DFT results

- CaIr3BeB (P-6m2): r²SCAN calculated density 12.86 g/cm³, ΔE vs. competing phases 75 meV per atom, energy of cohesion 6.15 eV atom⁻¹, D(E_F) 0.30 per eV per atom
- AuLi4N (Pmma, no. 51): r²SCAN calculated density 4.73 g/cm³, ΔE vs. competing phases 73 meV per atom, energy of cohesion 2.82 eV atom⁻¹, D(E_F) 0.02 per eV per atom